DFT results

When tetragonal Ta3Si2 (P4/mbm) is calculated with SCAN+rVV10, the mean density of states in a window of roughly ±0.4 eV centred on EF is 0.491 states/eV per atom.
We ran PBEsol on monoclinic RuZrSi (P21/m) (remark: doubtful: it relaxed to a cell whose proportions differ from the given one's by over 8%) and found that its mean density of states in a window of roughly ±0.4 eV centred on EF is 0.533 states/eV per atom.
When hexagonal GaAlFeTa6 (P-6) is calculated with LAK, the mean density of states in a window of roughly ±0.4 eV centred on EF is 0.542 states/eV per atom.
When Y replacing Ti in L12 Rh3Ti (25% Y doping) is calculated with LDA (VWN), the mean density of states in a window of roughly ±0.4 eV centred on EF is 0.952 states/eV per atom.
When Y replacing La in orthorhombic Ga4Rh3IrLa2 (C222) (1/6 substitution) is calculated with HSE06, the mean density of states in a window of roughly ±0.4 eV centred on EF is 0.404 states/eV per atom.
We ran r²SCAN on a neutral Mg-site vacancy (14-fold site) in tetragonal Ag4LaMg8 (I4/mmm) (52 atoms per supercell) and found that its mean density of states in a window of roughly ±0.4 eV centred on EF is 0.500 states/eV per atom.
We ran optPBE-vdW on tetragonal InPd5Ge (P4/mmm) and found that its mean density of states in a window of roughly ±0.4 eV centred on EF is 0.396 states/eV per atom.
We ran HISS on Mn substituting for Rh in IrRh2Pt (P4/mmm) (1 in 16) and found that its mean density of states in a window of roughly ±0.4 eV centred on EF is 0.634 states/eV per atom, its spin polarization ratio near the Fermi energy is -2.58 % and its largest atomic spin magnetic moment is 4.343 μ_B.
We ran vdW-DF2 on Ni replacing Pd (site 2 of 3) in rhombohedral Pd3RhTe6 (R3) (1/12 substitution) (remark: doubtful) and found that its mean density of states in a window of roughly ±0.4 eV centred on EF is 0.497 states/eV per atom.
We ran r²SCAN on a neutral W vacancy (site 3 of 3) in TaW5 (C2/m) (36-atom cell) and found that its mean density of states in a window of roughly ±0.4 eV centred on EF is 0.484 states/eV per atom.
When ZrRh (Cmcm) is calculated with r2SCAN+rVV10, the mean density of states in a window of roughly ±0.4 eV centred on EF is 0.496 states/eV per atom.
When neutral Cu on the Zr site (16-fold site) in monoclinic Cu3Zr (C2/m) (36 atoms per supercell) is calculated with HISS, the mean density of states in a window of roughly ±0.4 eV centred on EF is 0.573 states/eV per atom.
We ran PBEsol on A15 AuZr3 and found that its mean density of states in a window of roughly ±0.4 eV centred on EF is 1.035 states/eV per atom.
We ran HISS on orthorhombic VMo3S4Se4 (Imm2) and found that its mean density of states in a window of roughly ±0.4 eV centred on EF is 0.200 states/eV per atom.
We ran PBEsol on Ta replacing Pd in trigonal In3Pd2 (P-3m1) (1/12 substitution) and found that its mean density of states in a window of roughly ±0.4 eV centred on EF is 0.375 states/eV per atom.
We ran HISS on a neutral S-on-Se antisite in a sheet of NbWS3Se (36-atom cell) and found that its mean density of states in a window of roughly ±0.4 eV centred on EF is 0.265 states/eV per atom.
When neutral Rh on the Mg site (next to 8 Mg and 2 Rh) in triclinic Rh3LaMg9 (P-1) (26 atoms per supercell) is calculated with r²SCAN, the mean density of states in a window of roughly ±0.4 eV centred on EF is 0.627 states/eV per atom.
We ran PBEsol on a neutral La vacancy in La6TaO12 (R-3) (38-atom cell) and found that its mean density of states in a window of roughly ±0.4 eV centred on EF is 0.951 states/eV per atom.
When monoclinic Al6NiCoPt2 (Pm) is calculated with LDA, the mean density of states in a window of roughly ±0.4 eV centred on EF is 0.345 states/eV per atom.
We ran LDA on kappa-phase Mo4Zr9O3 and found that its mean density of states in a window of roughly ±0.4 eV centred on EF is 0.709 states/eV per atom.
When neutral Ag on the Cu site in orthorhombic In4CuAg (Cccm) (36 atoms per supercell) is calculated with r2SCAN+SOC, the mean density of states in a window of roughly ±0.4 eV centred on EF is 0.336 states/eV per atom.
We ran HISS on a neutral Pd-site vacancy (next to 4 Mg and 8 Pd) in tetragonal Pd6NbMg (P4/mmm) (32 atoms per supercell) and found that its mean density of states in a window of roughly ±0.4 eV centred on EF is 0.184 states/eV per atom.
When orthorhombic CoW3Mo2Ta6 (Immm) is calculated with PBEsol, the mean density of states in a window of roughly ±0.4 eV centred on EF is 0.648 states/eV per atom, the GH is 105.0 GPa, the E_VRH is 276.6 GPa, the highest zone-center phonon frequency of the computed cell is 234.8 1/cm, the energy relative to the composition-weighted average of Ta6Mo5Co and Ta6W5Co in their Immm forms is 5.476 meV atom⁻¹ and the ν_VRH is 0.317.
When orthorhombic Co5Mo3 (Cmmm) is calculated with SCAN+rVV10, the mean density of states in a window of roughly ±0.4 eV centred on EF is 0.937 states/eV per atom.
When neutral Mg on the Pd site (site 1 of 4) in tetragonal AuPd9Mg2 (P4/mmm) (24 atoms per supercell) is calculated with r²SCAN, the mean density of states in a window of roughly ±0.4 eV centred on EF is 0.719 states/eV per atom.
We ran r²SCAN on orthorhombic W3TaN4 (Pmm2) and found that its mean density of states in a window of roughly ±0.4 eV centred on EF is 0.433 states/eV per atom.
We ran vdW-DF-C09 on Pd replacing Cu (site 1 of 3) in trigonal Al6Cu3Ag (P3m1) (1/12 substitution) and found that its mean density of states in a window of roughly ±0.4 eV centred on EF is 0.272 states/eV per atom.
When Hf replacing Ti in tetragonal In5Ti2 (P4/mbm) (1/8 substitution) is calculated with LDA, the mean density of states in a window of roughly ±0.4 eV centred on EF is 0.681 states/eV per atom.
We ran HSE12s on V4In2CN (P-3m1) (remark: doubtful: the cells may differ in a second way, such as a distortion that only some of them made, so their differences needn't come from the stated change) and found that its mean density of states in a window of roughly ±0.4 eV centred on EF is 0.414 states/eV per atom.
We ran r²SCAN on cubic AuNi4Sc (F-43m) and found that its mean density of states in a window of roughly ±0.4 eV centred on EF is 0.988 states/eV per atom.
When Ga replacing Si in trigonal NiSiP2 (P3m1) (1/9 substitution) is calculated with HSE06 (remark: doubtful: this method may have relaxed the cell to another structure than the given one), the mean density of states in a window of roughly ±0.4 eV centred on EF is 0.208 states/eV per atom.
We ran N12 on Hf2WTiO8 (Pm) and found that its mean density of states in a window of roughly ±0.4 eV centred on EF is 0.445 states/eV per atom and its largest atomic spin magnetic moment is 0.005 μ_B.